Calculated properties

[DFT-PBEsol] rhombohedral Ta8NiC4S8 (space group R-3m, no. 166), (0001)-plane biaxial strain: -0.5%: net moment = 0.03 μB per atom
[DFT (LDA)] orthorhombic Cs2AuBi (space group Cmcm, no. 63) (remark: doubtful: it includes the strain energy of another functional's geometry): energy of formation = -0.42 eV per atom
[AM05] MoCoPt2 (space group Pmm2), spins 90° spiral: net moment = 0.00 μB per atom
[hybrid DFT (HSE06)] orthorhombic Hf2NbGa (space group Cmcm, no. 63): calculated band gap = 0.00 eV
[DFT-PBEsol] MgPb2ZnTe4 (space group I-4): lattice constant a = 6.864 Å, lattice constant c = 12.79 Å, density = 5.592 g/cm³, mean distance to the nearest neighbour = 2.781 Å
[hybrid DFT (HSE06)] hexagonal Mn2Ge (space group P6_3/mmc, no. 194), antiferromagnetic order between adjacent (11-20) planes: calculated band gap = 0.00 eV
[r2SCAN+D3(BJ)] rhombohedral TiV3Te8 (space group R-3m, no. 166), parallel spins: density of states within about 0.4 eV of the Fermi level = 0.505 states/eV per atom, spin polarisation near the Fermi level = 53.66 %, largest spin moment on one atom = 1.560 μB
[TPSSh] tetragonal Rb2CdGeSe4 (space group I-4, no. 82): onset of strong absorption (10 per μm) = 3.059 eV, reflectance at 589 nm = 17.55 %, refractive index at 589 nm = 2.442, extinction coefficient at 589 nm = 0.000, refractive index at 193 nm = 1.895, extinction coefficient at 193 nm = 1.522
[HSE06+D3] monoclinic C20H14S2 (space group P2_1/c, no. 14), at a pressure of 2 GPa: calculated smallest direct gap = 1.622 eV
[DFT-PBEsol] rhombohedral CsRb3Gd4Te8 (space group R-3m, no. 166): energy of formation = -1.39 eV per atom
[DFT (r2SCAN)] monoclinic Tl4IrS4 (space group C2/m, no. 12): density of states within about 0.2 eV of the Fermi level = 0.467 states/eV per atom
[PET-OMat-S (machine-learned potential)] monoclinic Zr8Ir5RhFe2 (space group Cm, no. 8) (remark: without LO-TO splitting): top optical phonon = 219 cm⁻¹